Simulation summary

compound & symmetry & method & computed band gap [eV] \\
\hline
B19 CdAu & - & PBEsol+D3(BJ) & 0.00 \\
rhombohedral BaI$_6$K$_2$Sn & R3 & DFT-HSE06 & 3.62 \\